Simulation summary

At the PET-OMat-S (machine-learned potential) level, a neutral Sn-on-S antisite in alpha-SnS (Pnma) (32-atom cell, S-rich) (remark: doubtful: it includes the strain energy of another functional's geometry) shows a formation energy of 3.22 eV.
At the PET-MAD-S 1.6 (machine-learned potential) level, AsBrTa (R3m, No. 160) (remark: doubtful: it includes the strain energy of another functional's geometry) shows a formation energy per atom of -0.52 eV/atom.